First-principles data

Calculations on Ag substituting for Sn in L12 Ni3Sn (space group Pm-3m) (1 in 8) with DFT (PBEsol) yield a substitution energy E_sub of 2.2 eV. Calculations on an I atom occupying a Cl lattice site in monoclinic PbCO2Cl (space group C2/m) (substitution level 1/8) with MACE-MPA-0 (machine-learned potential) yield a substitution energy E_sub of 0.9 eV. With hybrid DFT (HSE06), we obtain for a C atom occupying a Zn lattice site in Zn2SiO4-II (substitution level 1/8) a substitution energy E_sub of 7.1 eV. With optB88-vdW, we obtain for Sb substituting for Si (site 3 of 5) in Ge3Si5 (space group P2/m) (1 in 20) (remark: doubtful: it includes the strain energy of another functional's geometry) a substitution energy E_sub of 1.0 eV. With r2SCAN+D3(BJ)-ATM, we obtain for Ca substituting for Sr in Sr2WAgO6 (space group C2/m) (1 in 6) a substitution energy E_sub of 0.1 eV. Calculations on an Ir atom occupying a Pd lattice site in Cu3Au-type Pd3Sn (substitution level 1/24) with r2SCAN+SOC (remark: doubtful: it includes the strain energy of another functional's geometry) yield a substitution energy E_sub of 1.2 eV. With MACE-MPA-0 (machine-learned potential), we obtain for N substituting for P (next to 3 Al and 1 In) in InAl3PAs3 (space group P3m1) (1 in 6) a substitution energy E_sub of 1.0 eV. With r2SCAN+SOC, we obtain for an As atom occupying a Rh lattice site in cubic Nb3Rh (space group Pm-3n) (substitution level 1/8) a substitution energy E_sub of -0.3 eV. With vdW-DF-cx, we obtain for a Co atom occupying a Pt lattice site in L12 TiPt3 (space group Pm-3m) (substitution level 1/24) (remark: doubtful: it includes the strain energy of another functional's geometry) a substitution energy E_sub of 0.4 eV. Calculations on a Ge atom occupying a Mn lattice site (next to 4 Co and 4 Mn) in cubic Mn2CoAl (space group F-43m) (substitution level 1/16) with DFT (PBEsol) (remark: doubtful) yield a substitution energy E_sub of 0.1 eV. Calculations on a P atom occupying a Se lattice site in tetragonal CdZn2SSe2 (space group I-4m2) (substitution level 1/10) with hybrid DFT (HSE06) (remark: doubtful: it includes the strain energy of another functional's geometry) yield a substitution energy E_sub of 2.3 eV. With r2SCAN+rVV10, we obtain for an Au atom occupying a Co lattice site in tetragonal CaCoSb2 (space group P4/nmm) (substitution level 1/8) (remark: doubtful: it includes the strain energy of another functional's geometry) a substitution energy E_sub of -0.4 eV. Calculations on a Mn atom occupying a Rh lattice site in cubic CaAgRhH6 (space group F-43m) (substitution level 1/4) with PET-OMat-S (machine-learned potential) yield a substitution energy E_sub of 1.8 eV. With DFT (PBEsol), we obtain for a Sb atom occupying a Bi lattice site in monoclinic Ba2In2Bi2P (space group C2/m) (substitution level 1/8) a substitution energy E_sub of -0.1 eV. With DFT (r2SCAN), we obtain for a Si atom occupying a Ga lattice site in orthorhombic Sc2Pt2Ga (space group Immm) (substitution level 1/6) a substitution energy E_sub of 0.0 eV. With r2SCAN+D3(BJ), we obtain for a Cd atom occupying a Zn lattice site (site 1 of 2) in rhombohedral Zn2In2S5 (space group R3m) (substitution level 1/8) a substitution energy E_sub of 0.4 eV. Calculations on a Co atom occupying a Fe lattice site in cubic TiNbFe4 (space group F-43m) (substitution level 1/16) with PET-OMat-S (machine-learned potential) yield a substitution energy E_sub of 0.0 eV. With DFT (PBEsol), we obtain for a Tl atom occupying an Al lattice site in rhombohedral V7Al (space group R-3m) (substitution level 1/4) a substitution energy E_sub of 1.5 eV. Calculations on Te substituting for V in scheelite-type ScVO4 (space group I41/a) (1 in 4) with DFT (PBEsol) yield a substitution energy E_sub of 5.9 eV. Calculations on Ir substituting for Co in CoNi3Ge2Si2 (space group Amm2) (1 in 4) with DFT (PBEsol) yield a substitution energy E_sub of 0.1 eV. Calculations on a Mo atom occupying a Sb lattice site in orthorhombic Sc2SbSe (space group Pnma) (substitution level 1/8) with DFT (r2SCAN) yield a substitution energy E_sub of 4.7 eV. Calculations on an In atom occupying a Zn lattice site (site 5 of 5) in rhombohedral Mg2Zn5S6Se (space group R3m) (substitution level 1/15) with DFT (r2SCAN) yield a substitution energy E_sub of 1.8 eV. Calculations on a Ga atom occupying a vanadium lattice site (site 2 of 2) in monoclinic TaV2SnS8 (space group P2/m) (substitution level 1/4) with rVV10 yield a substitution energy E_sub of 1.3 eV. With r2SCAN+D3(BJ)+SOC, we obtain for a P atom occupying a Se lattice site in stannite Cu2ZnGeSe4 (substitution level 1/16) (remark: doubtful: it includes the strain energy of another functional's geometry) a substitution energy E_sub of 0.7 eV. With rVV10, we obtain for an Ir atom occupying a Bi lattice site in rhombohedral Bi2Se3 (substitution level 1/14) a substitution energy E_sub of 1.3 eV. Calculations on Zr substituting for Ti in TiNb6Ga (space group Amm2) (1 in 4) with r2SCAN+SOC (remark: doubtful: it includes the strain energy of another functional's geometry) yield a substitution energy E_sub of 0.2 eV. With hybrid DFT (HSE06), we obtain for a Sn substitutional (14-fold site) in hexagonal Ti (space group P6/mmm) (substitution level 1/36) (remark: doubtful: it includes the strain energy of another functional's geometry) a substitution energy E_sub of -0.8 eV. With PET-OMat-S (machine-learned potential), we obtain for a Nb atom occupying a Ta lattice site (site 1 of 3) in tetragonal TiTaC2 (space group P4mm) (substitution level 1/12) a substitution energy E_sub of 0.3 eV. Calculations on Si substituting for As (site 1 of 2) in In3Ga3P4As2 (space group P1) (1 in 6) with hybrid DFT (HSE06) yield a substitution energy E_sub of 2.0 eV. Calculations on Cd substituting for Mg (13-fold site) in Mg3Sc4Cu (space group P4/mmm) (1 in 12) with DFT (PBEsol) yield a substitution energy E_sub of -0.6 eV. Calculations on a Pd atom occupying a Ru lattice site (site 1 of 2) in monoclinic Ru3Rh2CoAl6 (space group C2/m) (substitution level 1/6) with DFT (PBEsol) yield a substitution energy E_sub of -0.8 eV. With DFT (r2SCAN), we obtain for Se substituting for As (site 1 of 2) in In2Al2PAs3 (space group Amm2) (1 in 12) a substitution energy E_sub of 0.6 eV.